Calculated properties

compound  symmetry  method  result
tetragonal FrBi4F13  I-4  r2SCAN shifted to the HSE06 gap + SOC  direct-transition absorption onset at α = 1 × 10⁴ cm⁻¹ 5.85 eV; computed blueshift of the absorption onset from the bandgap 0.18 eV; direct-transition absorption onset at α = 10 × 10⁴ cm⁻¹ 5.96 eV; α_dir(589 nm) 0.00 per μm; theoretical maximum power conversion efficiency of a 0.5 μm thick solar cell from direct absorption 0.0 %
monoclinic PdSe2Cl6  C2/c  r2SCAN+rVV10  electron effective mass m* 1.20 m_0